- monoclinic SbSBr (antimony sulfobromide) (C2/m, #12), at 2 gigapascals: LDA lowest optical phonon at the zone centre (negative if imaginary) 57.10 cm⁻¹